Computed values

According to PET-OMat-S (machine-learned potential), tetragonal SnSe in I4/m (biaxially strained by +0.8% in the (001) plane) has a strain-induced change in total energy of 0.210 meV/atom and a mean in-plane stress (negative in compression) of 0.123 GPa.
At the MACE-MPA-0 (machine-learned potential) level, A15 Mo3Al in Pm-3n (-1% uniaxial strain along [111]) shows a strain-induced change in total energy of 1.108 meV/atom and an axial stress under uniaxial loading (tensile positive) of -2.325 GPa.
At the SevenNet-l3i5+D3(BJ) (machine-learned potential) level, Cu4ZnHgGe2S2Se6 in Cm (+3% biaxial strain in the (001) plane, other dimensions held) shows a strain-induced change in total energy of 16.75 meV/atom and a mean in-plane stress (negative in compression) of 3.905 GPa.
According to MACE-MPA-0 (machine-learned potential), monoclinic Rb4TeSSe4 in Cm (biaxially strained by +2.4% in the (100) plane) has a strain-induced change in total energy of 2.446 meV/atom and a mean in-plane stress (negative in compression) of 0.422 GPa.
According to DFT (PBEsol), tetragonal PdPt5Ta4 in P4/mmm (uniaxial strain ε = +4.5% along [100]) (remark: doubtful) has a strain-induced change in total energy of 25.59 meV/atom.
According to r2SCAN+rVV10, monoclinic CaOF in C2/m (biaxially strained by +2.4% in the (001) plane) has a strain-induced change in total energy of 6.705 meV/atom and a mean in-plane stress (negative in compression) of 3.368 GPa.
At the r2SCAN meta-GGA level, a two-dimensional structure of ordered SnSe0.5Te0.5 (biaxially strained in plane by +2.4%) shows a strain-induced change in total energy of 7.726 meV/atom and a mean in-plane stress (σ_xx + σ_yy)/2 (negative in compression) of 1.951 N/m.
According to r2SCAN meta-GGA, tetragonal PtRbCsH4 in I-4m2 (uniaxial strain ε = +1% along [100]) has a strain-induced change in total energy of 0.069 meV/atom and an axial stress under uniaxial loading (tensile positive) of 0.100 GPa.
According to MACE-MPA-0 (machine-learned potential), tetragonal Rh4HfLa2Ge3 in P-4m2 (biaxially strained by -1% in the (100) plane) has a strain-induced change in total energy of 1.968 meV/atom and a mean in-plane stress (negative in compression) of -1.638 GPa.
At the DFT (PBEsol) level, 2H-CuAlO2 in P63/mmc (+1% biaxial strain in the (10-10) plane) shows a strain-induced change in total energy of 2.551 meV/atom and a mean in-plane stress (negative in compression) of 4.627 GPa.
According to DFT (PBEsol), tetragonal ordered Ba0.75Sr0.25Mg in P4/mmm (uniaxial strain ε = +1.5% along [001]) (remark: doubtful) has a strain-induced change in total energy of 0.147 meV/atom.
At the r2SCAN meta-GGA level, K2TeBrCl5 in I4mm (+1.2% uniaxial strain along [100]) shows a strain-induced change in total energy of 0.238 meV/atom and an axial stress under uniaxial loading (tensile positive) of 0.209 GPa.
At the PET-MAD-S 1.6 (machine-learned potential) level, LaAlS3 in R-3c (+3% uniaxial strain along [1-100]) shows a strain-induced change in total energy of 5.212 meV/atom and an axial stress under uniaxial loading (tensile positive) of 2.832 GPa.
According to DFT (PBEsol), tetragonal ordered Si0.5Ge0.5O2 in I-4 (+1.8% shear deformation between [100] and [001]) has a strain-induced change in total energy of 0.347 meV/atom and a shear component of the stress tensor of 0.385 GPa.
According to r2SCAN meta-GGA, trigonal Ga2Ni2LaMg in P-3m1 (biaxially strained by +2.4% in the (0001) plane) (remark: doubtful) has a strain-induced change in total energy of 12.29 meV/atom.
According to SevenNet-l3i5 (machine-learned potential), tetragonal NiIr8 in I4/mmm (biaxially strained by +2% in the (110) plane) has a strain-induced change in total energy of 10.06 meV/atom and a mean in-plane stress (negative in compression) of 5.335 GPa.
At the PET-OMat-S (machine-learned potential) level, tetragonal Fe5Ta4Ti in P4/mmm (biaxially strained by -2.4% in the (001) plane) shows a strain-induced change in total energy of 14.27 meV/atom and a mean in-plane stress (negative in compression) of -6.721 GPa.
At the SevenNet-0 (machine-learned potential) level, Mn5ZnGa4 in P4/mmm (+2.4% biaxial strain in the (001) plane) shows a strain-induced change in total energy of 4.611 meV/atom and a mean in-plane stress (negative in compression) of 2.214 GPa.
At the r2SCAN meta-GGA level, tetragonal SnCdCu2Te4 in I-42m ([100] axis strained by +3%, remaining dimensions unchanged) shows a strain-induced change in total energy of 5.137 meV/atom and an axial stress under uniaxial loading (tensile positive) of 1.861 GPa.
According to MACE-MPA-0 (machine-learned potential), LaCuO3 in R-3c (+1% biaxial strain in the (0001) plane, other dimensions held) has a strain-induced change in total energy of 2.658 meV/atom and a mean in-plane stress (negative in compression) of 3.527 GPa.
According to r2SCAN meta-GGA, stannite ZnCu2GeSe4 in I-42m (biaxially strained by +2% in the (100) plane) has a strain-induced change in total energy of 4.280 meV/atom and a mean in-plane stress (negative in compression) of 1.542 GPa.
At the DFT (PBEsol) level, CdHg3S4 in R3m (-2.4% uniaxial strain along [11-20]) shows a strain-induced change in total energy of 2.164 meV/atom and an axial stress under uniaxial loading (tensile positive) of -1.097 GPa.
At the GAM level, Ag6SnSO8 in I41/amd (-1% biaxial strain in the (110) plane) shows a strain-induced change in total energy of 0.698 meV/atom and a mean in-plane stress (negative in compression) of -0.497 GPa.
According to PET-OMat-S (machine-learned potential), orthorhombic Co5Ta3 in Cmmm (uniaxial strain ε = -1.2% along [010]) has a strain-induced change in total energy of 1.148 meV/atom and an axial stress under uniaxial loading (tensile positive) of -2.304 GPa.
At the rVV10 level, monoclinic C5H5ClIN in P2_1/m ([001] axis strained by -2.25%, remaining dimensions unchanged) shows a strain-induced change in total energy of 0.660 meV/atom and an axial stress under uniaxial loading (tensile positive) of -0.713 GPa.
According to SevenNet-0 (machine-learned potential), monoclinic Al5AgIrY in C2/m (uniaxial strain ε = -1% along [010]) has a strain-induced change in total energy of 0.320 meV/atom and an axial stress under uniaxial loading (tensile positive) of -0.532 GPa.
At the r2SCAN meta-GGA level, cubic AlLaO3 (biaxially strained by -1% in the (001) plane) shows a strain-induced change in total energy of 2.983 meV/atom and a mean in-plane stress (negative in compression) of -4.214 GPa.
At the PET-OMAD-S (machine-learned potential) level, A15 InNb3 (biaxially strained by +2% in the (001) plane) shows a strain-induced change in total energy of 9.023 meV/atom and a mean in-plane stress (negative in compression) of 3.885 GPa.
At the EAM (force field) level, cubic AlCu4 in P2_13 (biaxially strained by +2% in the (001) plane) shows a strain-induced change in total energy of 4.751 meV/atom and a mean in-plane stress (negative in compression) of 2.704 GPa.
At the DFT (PBEsol) level, monoclinic H6InGaN2F6 in Cm (+2% equibiaxial strain in (001), other strain components zero) shows a strain-induced change in total energy of 1.319 meV/atom and a mean in-plane stress (negative in compression) of 1.737 GPa.
According to SevenNet-0+D3(BJ) (machine-learned potential), rhombohedral ordered In0.5Ga0.5N in R3m (+2.4% shear deformation between [11-20] and [1-100]) has a strain-induced change in total energy of 1.722 meV/atom and a shear component of the stress tensor of 1.690 GPa.
At the PET-OMat-S (machine-learned potential) level, hexagonal VCsCl3 in P6_3/mmc (biaxially strained by +1.5% in the (0001) plane) shows a strain-induced change in total energy of 1.115 meV/atom and a mean in-plane stress (negative in compression) of 0.388 GPa.